DFT results

When a GaAl3PSb3(11-20) slab [R3m] (8.5 Å thick) is calculated with HSE, the electron affinity (EA) is 3.9 eV.